transition-state theory on r2SCAN+rVV10 predicts that the reaction hexyne → C6H10(HO)* (in which the surface's Si-O bond parts, with what it took from the surface in brackets; hexyne = 3-hexyne) on amorphous SiO2 with 4.1 OH per 100 Å² of surface (1.45 nm² cell, gas at 10 Pa) (remark: this method missed its lab check on sticking probabilities; one patch of a glass that a learned potential made; the slab has a lower form; with estimated vibrations) has a log10 of the net turnover frequency in s⁻¹ at 150 °C, neglecting competing reactions of -14.9, a log10 of the net turnover frequency in s⁻¹ at 250 °C, neglecting competing reactions of -12.3, a log10 of the net turnover frequency in s⁻¹ at 350 °C, neglecting competing reactions of -10.5 and a log10 of the net turnover frequency in s⁻¹ at 450 °C, neglecting competing reactions of -9.3.
transition-state theory on r2SCAN+rVV10 gives the reaction MoO2Br* + H2 → MoHOBr(OH)* on N-MoO2Br* on amorphous Si3N4 (4.3 NH2 nm⁻², 4.3 NH nm⁻²) formed from MoO2Br2 and N-H* by HBr elimination (1.16 nm² cell, gas at 10 Pa) (remark: not checked against measurements; a lower path may exist; its edge-sharing tetrahedra may be unusually reactive; one patch of a glass that a learned potential made; the precursor's own reaction is doubtful; the product can fall back, so it assumes a further step that takes 1 s; the slab has a lower form; with estimated vibrations) a log10 of the net turnover frequency in s⁻¹ at 150 °C, neglecting competing reactions of -21.1, a log10 of the net turnover frequency in s⁻¹ at 250 °C, neglecting competing reactions of -19.1, a log10 of the net turnover frequency in s⁻¹ at 350 °C, neglecting competing reactions of -17.9 and a log10 of the net turnover frequency in s⁻¹ at 450 °C, neglecting competing reactions of -17.1.